## NiRb2S2, (010)-oriented film, ~11 Å thick, indexed on the ordered crystal's axes, outermost S replaced by O
r2SCAN results
conduction band minimum below the vacuum level: 1.96 eV

## BiInPt5 (P4/mmm, tetragonal), neutral Pt vacancy (V(Pt)) (10-fold site), 28-atom cell, chemical potentials of the pure elements
PBEsol results
ΔE_f: 0.76 eV

## ZrAuGaSn (Pmmm)
HISS results
N(E) within ~0.4 eV of E_F: 0.351 states/eV per atom

## CaSrPb2Te4 (P2/m, monoclinic)
HSE06 results
computed bandgap: 2.07 eV